Calculated properties

[DFT-r2SCAN] Y4SrBaO8 (Pmc21, orthorhombic): energy of formation = -3.60 eV/atom
[r2SCAN+rVV10] PbK2I4 (Cmmm, orthorhombic): energy of formation = -1.27 eV/atom
[r2SCAN+rVV10] TlBaUS4 (I4mm): energy of formation = -1.58 eV/atom
[r2SCAN+rVV10] InTmCaCl6 (P-31c, trigonal): energy of formation = -2.34 eV/atom
[r2SCAN+U+rVV10] Fe2AlCl8 (C2/m): energy of formation = -1.23 eV/atom
[DFT-r2SCAN] BiBO3 (P2/c): energy of formation = -1.96 eV/atom
[DFT-r2SCAN] TlCd3La4 (R-3m, rhombohedral): energy of formation = -0.42 eV/atom
[DFT-r2SCAN] MgZrPtAu (F-43m): energy of formation = -0.82 eV/atom